According to r2SCAN, As<sub>2</sub>CaO<sub>8</sub>Th (space group I-4m2) has a total magnetic moment per atom of 0.0 Bohr magnetons per atom.
According to r2SCAN, Ag<sub>5</sub>RhY<sub>6</sub> (space group Cmmm) has a G of 28 GPa and a Young's modulus E of 75 GPa.
At the r2SCAN level, Co<sub>12</sub>P<sub>7</sub>Zr<sub>2</sub> (space group P-6) shows a volume per atom of 11 A^3/atom.
At the r2SCAN level, BiCs<sub>3</sub>Se<sub>3</sub> (space group P2<sub>1</sub>3) shows a B<sub>0</sub> of 11 GPa.
According to RPBE, a (10-10) slab of Ge<sub>6</sub>Mn<sub>6</sub>Sc (space group P6/mmm) (slab: large) has a RPBE ΔE<sub>ads</sub>(*H) of -0.38 eV, a RPBE ΔE<sub>ads</sub>(*N) of -1.03 eV and a RPBE adsorption energy of H relative to that of N of 0.643 eV.
At the r2SCAN level, CCdHf<sub>2</sub> (space group P6<sub>3</sub>/mmc) shows a ΔE<sub>f</sub> of -0.6 eV per atom.
At the r2SCAN+rVV10 level, Cu2MgSiSe3S (space group Cm) shows an elongation of the Wulff shape of 1 and a percentage of total facet area from the dominant form in the equilibrium morphology of 22 %.
At the r2SCAN+rVV10 level, In3GaBi4 (space group P-43m) shows a B<sub>0</sub> of 40 GPa.